polar orthorhombic (Pca21) ZrO2 with In on 3.12% of the cation sites and Ta on 3.12% of the cation sites, stress-free, one quasi-random Zr30InTaO64 cell, single domain, axis 1 the long one and 3 along the polarization as counted from fluorite by r²SCAN+rVV10 => electronic (clamped-ion) part of the piezoelectric coefficient e33 0.66 C m⁻², internal-relaxation part of the piezoelectric stress coefficient e33 -2.33 C m⁻², clamped-ion C33 423 GPa
strontium-doped HfO2 in the polar Pca2_1 phase, Sr on 3.12% of cation sites with compensating V_O on 1.56% of O sites, ε_biax = +1%, (001) film, one Hf31SrO63 SQS, monodomain, axes: 1 long, 3 along P (P = 0 in fluorite) by r²SCAN+rVV10 => electronic (clamped-ion) part of the piezoelectric coefficient e33 0.56 C m⁻², internal-relaxation part of the piezoelectric stress coefficient e33 -2.23 C m⁻², clamped-ion C33 432 GPa
wurtzite Al0.75Sc0.25N with B on 12.5% of the cation sites, stress-free, one quasi-random Al30Sc12B6N48 cell, single domain by r²SCAN+rVV10 => electronic (clamped-ion) part of the piezoelectric coefficient e33 -0.49 C m⁻², internal-relaxation part of the piezoelectric stress coefficient e33 3.26 C m⁻², clamped-ion C33 420 GPa
aluminum-doped HfO2 in the polar Pca2_1 phase, Al on 6.25% of cation sites with compensating V_O on 1.56% of O sites, ε_biax = -1%, (001) film, one Hf30Al2O63 SQS, monodomain, axes: 1 long, 3 along P (P = 0 in fluorite) by r²SCAN+rVV10 => electronic (clamped-ion) part of the piezoelectric coefficient e33 0.58 C m⁻², internal-relaxation part of the piezoelectric stress coefficient e33 -1.59 C m⁻², clamped-ion C33 472 GPa
polar Pca2₁ phase of HfO2 with 6.25 cat.% Ce, fully relaxed (zero stress), one Hf30Ce2O64 SQS realization, single ferroelectric domain, Voigt axes 1 ∥ long lattice vector and 3 ∥ P counted from fluorite by r²SCAN+rVV10 => electronic (clamped-ion) part of the piezoelectric coefficient e33 0.63 C m⁻², internal-relaxation part of the piezoelectric stress coefficient e33 -2.12 C m⁻², clamped-ion C33 445 GPa
wurtzite GaN alloyed with Sc at 25% of the cation sites, single-domain (0001) epitaxial film, -3% biaxial strain, alloy modeled by one Ga36Sc12N48 SQS by r²SCAN+rVV10 => electronic (clamped-ion) part of the piezoelectric coefficient e33 -1.04 C m⁻², internal-relaxation part of the piezoelectric stress coefficient e33 1.77 C m⁻², clamped-ion C33 427 GPa
yttrium-doped ZrO2 in the polar Pca2_1 phase, Y on 6.25% of cation sites with compensating V_O on 1.56% of O sites, ε_biax = -3%, (111) film, one Zr30Y2O63 SQS, monodomain, axes: 1 long, 3 along P (P = 0 in fluorite) by r²SCAN+rVV10 => electronic (clamped-ion) part of the piezoelectric coefficient e33 0.62 C m⁻², internal-relaxation part of the piezoelectric stress coefficient e33 -3.50 C m⁻², clamped-ion C33 454 GPa
wurtzite Al0.75Sc0.25N alloyed with Y at 2.08% of the cation sites, fully relaxed, single Al35Sc12YN48 SQS, single domain by r²SCAN+rVV10 => electronic (clamped-ion) part of the piezoelectric coefficient e33 -0.50 C m⁻², internal-relaxation part of the piezoelectric stress coefficient e33 2.74 C m⁻², clamped-ion C33 383 GPa
La,Sc-codoped polar orthorhombic (Pca2_1) Hf0.5Zr0.5O2 with La on 6.25% and Sc on 6.25% of the cation sites and compensating vacancies on 3.12% of the O sites, fully relaxed (zero stress), one Hf14Zr14La2Sc2O62 SQS realization, single ferroelectric domain, Voigt axes 1 ∥ long lattice vector and 3 ∥ P counted from fluorite by r²SCAN+rVV10 (remark: the polar phase is strongly distorted) => electronic (clamped-ion) part of the piezoelectric coefficient e33 0.45 C m⁻², internal-relaxation part of the piezoelectric stress coefficient e33 -1.02 C m⁻², clamped-ion C33 428 GPa
magnesium-doped ZrO2 in the polar Pca2_1 phase, Mg on 3.12% of cation sites with compensating V_O on 1.56% of O sites, ε_biax = +2%, (001) film, one Zr31MgO63 SQS, monodomain, axes: 1 long, 3 along P (P = 0 in fluorite) by r²SCAN+rVV10 => electronic (clamped-ion) part of the piezoelectric coefficient e33 0.57 C m⁻², internal-relaxation part of the piezoelectric stress coefficient e33 -2.64 C m⁻², clamped-ion C33 400 GPa
Mg/Si co-substituted wurtzite AlN with cation-site fractions of 16.7% Mg and 16.7% Si, single-domain (0001) epitaxial film, -2% biaxial strain, alloy modeled by one Al32Mg8Si8N48 SQS by r²SCAN+rVV10 => electronic (clamped-ion) part of the piezoelectric coefficient e33 -0.51 C m⁻², internal-relaxation part of the piezoelectric stress coefficient e33 1.60 C m⁻², clamped-ion C33 508 GPa
Mg/Si co-substituted wurtzite AlN with cation-site fractions of 8.33% Mg and 8.33% Si, single-domain (0001) epitaxial film, +2% biaxial strain, alloy modeled by one Al40Mg4Si4N48 SQS by r²SCAN+rVV10 => electronic (clamped-ion) part of the piezoelectric coefficient e33 -0.31 C m⁻², internal-relaxation part of the piezoelectric stress coefficient e33 2.22 C m⁻², clamped-ion C33 432 GPa
wurtzite AlN with Ca on 4.17% of the cation sites and V on 2.08% of the cation sites, stress-free, one quasi-random Al45Ca2VN48 cell, single domain by r²SCAN+rVV10 => electronic (clamped-ion) part of the piezoelectric coefficient e33 -0.46 C m⁻², internal-relaxation part of the piezoelectric stress coefficient e33 2.00 C m⁻², clamped-ion C33 449 GPa
wurtzite AlN with Sc on 41.7% of the cation sites, (0001) film at 0% biaxial strain, one quasi-random Al28Sc20N48 cell, single domain by r²SCAN+rVV10 (remark: functionals disagree widely) => electronic (clamped-ion) part of the piezoelectric coefficient e33 -0.50 C m⁻², internal-relaxation part of the piezoelectric stress coefficient e33 3.38 C m⁻²
wurtzite GaN alloyed with Sb at 8.33% of the cation sites, fully relaxed, single Ga44Sb4N48 SQS, single domain by r²SCAN+rVV10 => electronic (clamped-ion) part of the piezoelectric coefficient e33 -0.95 C m⁻², internal-relaxation part of the piezoelectric stress coefficient e33 1.11 C m⁻², clamped-ion C33 421 GPa
polar orthorhombic (Pca21) ZrO2 with Se on 1.56% of the anion sites, stress-free, Zr32O63Se cell, single domain, axis 1 the long one and 3 along the polarization as counted from fluorite by r²SCAN+rVV10 => electronic (clamped-ion) part of the piezoelectric coefficient e33 0.63 C m⁻², internal-relaxation part of the piezoelectric stress coefficient e33 -2.31 C m⁻², clamped-ion C33 409 GPa
Mg/Ti co-substituted wurtzite GaN with cation-site fractions of 25% Mg and 25% Ti, fully relaxed, single Ga24Mg12Ti12N48 SQS, single domain by r²SCAN+rVV10 => electronic (clamped-ion) part of the piezoelectric coefficient e33 -0.88 C m⁻², internal-relaxation part of the piezoelectric stress coefficient e33 2.24 C m⁻², clamped-ion C33 368 GPa
wurtzite AlN alloyed with Dy at 33.3% of the cation sites, fully relaxed, single Al32Dy16N48 SQS, single domain by r²SCAN+rVV10 => electronic (clamped-ion) part of the piezoelectric coefficient e33 -0.55 C m⁻², internal-relaxation part of the piezoelectric stress coefficient e33 2.51 C m⁻², clamped-ion C33 361 GPa
polar orthorhombic (Pca21) Hf0.5Zr0.5O2 with S on 6.25% of the anion sites, fully relaxed (zero stress), one Hf16Zr16O60S4 SQS realization, single ferroelectric domain, Voigt axes 1 ∥ long lattice vector and 3 ∥ P counted from fluorite by r²SCAN+rVV10 => electronic (clamped-ion) part of the piezoelectric coefficient e33 0.52 C m⁻², internal-relaxation part of the piezoelectric stress coefficient e33 -2.35 C m⁻², clamped-ion C33 386 GPa
Li/Nb co-substituted wurtzite GaN with cation-site fractions of 16.7% Li and 16.7% Nb, fully relaxed, single Ga32Li8Nb8N48 SQS, single domain by r²SCAN+rVV10 (remark: the gap is narrow, which makes responses unsure) => electronic (clamped-ion) part of the piezoelectric coefficient e33 -0.79 C m⁻², internal-relaxation part of the piezoelectric stress coefficient e33 1.93 C m⁻², clamped-ion C33 386 GPa
wurtzite Al0.67Sc0.33N alloyed with Lu at 12.5% of the cation sites, fully relaxed, single Al26Sc16Lu6N48 SQS, single domain by r²SCAN+rVV10 => electronic (clamped-ion) part of the piezoelectric coefficient e33 -0.46 C m⁻², internal-relaxation part of the piezoelectric stress coefficient e33 3.43 C m⁻², clamped-ion C33 339 GPa
Y,Nb-codoped polar orthorhombic ZrO2 (Pca2₁) with 6.25% Y and 6.25% Nb on the cation sites, ε_biax = +2%, (001) film, one Zr28Y2Nb2O64 SQS, monodomain, axes: 1 long, 3 along P (P = 0 in fluorite) by r²SCAN+rVV10 => electronic (clamped-ion) part of the piezoelectric coefficient e33 0.61 C m⁻², internal-relaxation part of the piezoelectric stress coefficient e33 -3.07 C m⁻², clamped-ion C33 405 GPa
Li/Si co-substituted wurtzite GaN with cation-site fractions of 8.33% Li and 16.7% Si, fully relaxed, single Ga36Si8Li4N48 SQS, single domain by r²SCAN+rVV10 => electronic (clamped-ion) part of the piezoelectric coefficient e33 -0.78 C m⁻², internal-relaxation part of the piezoelectric stress coefficient e33 1.58 C m⁻², clamped-ion C33 486 GPa
wurtzite Al0.75Sc0.25N alloyed with La at 16.7% of the cation sites, single-domain (0001) epitaxial film, -2% biaxial strain, alloy modeled by one Al28Sc12La8N48 SQS by r²SCAN+rVV10 => electronic (clamped-ion) part of the piezoelectric coefficient e33 -0.75 C m⁻², internal-relaxation part of the piezoelectric stress coefficient e33 2.18 C m⁻², clamped-ion C33 353 GPa
Mg/Ta co-substituted wurtzite AlN with cation-site fractions of 25% Mg and 12.5% Ta, single-domain (0001) epitaxial film, +1% biaxial strain, alloy modeled by one Al30Mg12Ta6N48 SQS by r²SCAN+rVV10 => electronic (clamped-ion) part of the piezoelectric coefficient e33 -0.40 C m⁻², internal-relaxation part of the piezoelectric stress coefficient e33 2.79 C m⁻², clamped-ion C33 386 GPa
wurtzite Al0.75Sc0.25N alloyed with Ga at 16.7% of the cation sites, single-domain (0001) epitaxial film, -2% biaxial strain, alloy modeled by one Al28Sc12Ga8N48 SQS by r²SCAN+rVV10 => electronic (clamped-ion) part of the piezoelectric coefficient e33 -0.72 C m⁻², internal-relaxation part of the piezoelectric stress coefficient e33 2.18 C m⁻², clamped-ion C33 423 GPa
Ca/Ti co-substituted wurtzite AlN with cation-site fractions of 16.7% Ca and 16.7% Ti, single-domain (0001) epitaxial film, +2% biaxial strain, alloy modeled by one Al32Ca8Ti8N48 SQS by r²SCAN+rVV10 => electronic (clamped-ion) part of the piezoelectric coefficient e33 -0.49 C m⁻², internal-relaxation part of the piezoelectric stress coefficient e33 2.43 C m⁻², clamped-ion C33 352 GPa
wurtzite GaN with Mg on 33.3% of the cation sites and Nb on 16.7% of the cation sites, stress-free, one quasi-random Ga24Mg16Nb8N48 cell, single domain by r²SCAN+rVV10 => electronic (clamped-ion) part of the piezoelectric coefficient e33 -0.69 C m⁻², internal-relaxation part of the piezoelectric stress coefficient e33 2.48 C m⁻², clamped-ion C33 370 GPa
wurtzite Al0.83Sc0.17N alloyed with La at 4.17% of the cation sites, fully relaxed, single Al38Sc8La2N48 SQS, single domain by r²SCAN+rVV10 => electronic (clamped-ion) part of the piezoelectric coefficient e33 -0.54 C m⁻², internal-relaxation part of the piezoelectric stress coefficient e33 2.35 C m⁻², clamped-ion C33 400 GPa
polar orthorhombic (Pca21) HfO2 with Be on 3.12% of the cation sites and compensating vacancies on 1.56% of the O sites, (001) film at +2% biaxial strain, one quasi-random Hf31BeO63 cell, single domain, axis 1 the long one and 3 along the polarization as counted from fluorite by r²SCAN+rVV10 => electronic (clamped-ion) part of the piezoelectric coefficient e33 0.54 C m⁻², internal-relaxation part of the piezoelectric stress coefficient e33 -2.86 C m⁻², clamped-ion C33 429 GPa
strontium-doped Hf0.5Zr0.5O2 in the polar Pca2_1 phase, Sr on 3.12% of cation sites with compensating V_O on 1.56% of O sites, ε_biax = 0%, (001) film, one Zr16Hf15SrO63 SQS, monodomain, axes: 1 long, 3 along P (P = 0 in fluorite) by r²SCAN+rVV10 => electronic (clamped-ion) part of the piezoelectric coefficient e33 0.59 C m⁻², internal-relaxation part of the piezoelectric stress coefficient e33 -2.08 C m⁻², clamped-ion C33 426 GPa
Pca2₁ Hf0.5Zr0.5O2, ε_biax = +1%, (111) film, one Hf16Zr16O64 SQS, monodomain, axes: 1 long, 3 along P (P = 0 in fluorite) by r²SCAN+rVV10 => electronic (clamped-ion) part of the piezoelectric coefficient e33 0.64 C m⁻², internal-relaxation part of the piezoelectric stress coefficient e33 -2.08 C m⁻², clamped-ion C33 429 GPa